Simulation summary

According to transition-state theory on HSE06-D3(BJ)//r²SCAN+rVV10, the etch step (*Si)2(*SiCl)SiCl + H2O(g) → (*Si)2(*SiCl)Si(OH) + HCl(g) (H2O replacing Cl) on (2×1)-reconstructed Si(100) surface with each dimer atom capped by a single Cl (1.18 nm² cell) (remark: r2SCAN+rVV10 missed its lab check on barriers) has a log10 of the reaction rate per free site in s⁻¹ from the gas phase at 1 Torr and 25 °C of -7.6, a log10 of the reaction rate per free site in s⁻¹ from the gas phase at 1 Torr and 250 °C of -3.6, a log10 of the reaction rate per free site in s⁻¹ from the gas phase at 1 Torr and 600 °C of -1.3, a log10 of the rate constant in s⁻¹ for passage from the adsorbed state through the TS at 25 °C of -1.7, a log10 of the rate constant in s⁻¹ for passage from the adsorbed state through the TS at 250 °C of 4.1 and a log10 of the rate constant in s⁻¹ for passage from the adsorbed state through the TS at 600 °C of 7.1.
According to transition-state theory on r²SCAN+rVV10, the reaction PH3(g) → PH2* + H* (dissociative adsorption) at the two atoms of one dimer (bare Ge and bare Ge) on 2×1-reconstructed clean Ge(001) (2.56 nm² cell) (remark: this method missed its lab check on barriers) has a log10 of the reaction rate per free site in s⁻¹ from the gas at 1 Torr and 300 °C of 3.6, a log10 of the reaction rate per free site in s⁻¹ from the gas at 1 Torr and 400 °C of 3.4, a log10 of the reaction rate per free site in s⁻¹ from the gas at 1 Torr and 500 °C of 3.3, a common logarithm of the rate constant in s⁻¹ for the adsorbed reactant to cross the barrier at 300 °C of 5.5, a common logarithm of the rate constant in s⁻¹ for the adsorbed reactant to cross the barrier at 400 °C of 6.5 and a common logarithm of the rate constant in s⁻¹ for the adsorbed reactant to cross the barrier at 500 °C of 7.2.
At the transition-state theory on HSE06-D3(BJ)//r²SCAN+rVV10 with a CCSD(T) cluster correction level, the etch step (*O)3Si(OSi(CH3)3) + HF(g) → (*O)3SiF + Si(CH3)3(OH)(g) (HF replacing OSi(CH3)3) on amorphous SiO2 carrying 2.1 O-bound trimethylsilyl groups and 2.1 OH on each square nanometer (at the Si that starts bonded to O at 1.59, O at 1.61, O at 1.65 and O at 1.65 Å, whose 1.59 Å bond breaks, 1.45 nm² cell) (remark: r2SCAN+rVV10 missed its lab check on barriers; one patch of a glass that a learned potential made; one site of one small amorphous model) shows a log10 of the reaction rate per free site in s⁻¹ from the gas phase at 1 Torr and 25 °C of -12.5, a log10 of the reaction rate per free site in s⁻¹ from the gas phase at 1 Torr and 250 °C of -6.0, a log10 of the reaction rate per free site in s⁻¹ from the gas phase at 1 Torr and 600 °C of -2.5, a log10 of the rate constant in s⁻¹ for passage from the adsorbed state through the TS at 25 °C of -8.0, a log10 of the rate constant in s⁻¹ for passage from the adsorbed state through the TS at 250 °C of 0.9 and a log10 of the rate constant in s⁻¹ for passage from the adsorbed state through the TS at 600 °C of 5.7.
According to transition-state theory on r²SCAN+rVV10, the reaction SiH2Cl2(g) → SiH2Cl* + Cl* (dissociative adsorption) at the two atoms of one dimer (bare Si and bare Si) on otherwise H-terminated Si0.75Ge0.25(001)-(2×1), coherently strained to Si (−1.0% strain) (2.36 nm² cell) (remark: this method missed its lab check on barriers; one random arrangement of the alloy) has a log10 of the reaction rate per free site in s⁻¹ from the gas at 1 Torr and 400 °C of 3.0, a log10 of the reaction rate per free site in s⁻¹ from the gas at 1 Torr and 600 °C of 2.7, a log10 of the reaction rate per free site in s⁻¹ from the gas at 1 Torr and 800 °C of 2.5, a log10 of the reaction rate per free site in s⁻¹ from the gas at 1 Torr and 1000 °C of 2.4, a common logarithm of the rate constant in s⁻¹ for the adsorbed reactant to cross the barrier at 400 °C of 11.4 and a common logarithm of the rate constant in s⁻¹ for the adsorbed reactant to cross the barrier at 600 °C of 11.4.